Computed values

At the r²SCAN level, Si: the Si(001) surface with 1 Ga and 3 H added, structure ef8fbf shows a net change in energy since the start of -0.17 eV.
According to r²SCAN, SiO2: α-quartz with 2 N and 1 O added, structure 11da13 has a net change in energy since the start of -10.02 eV.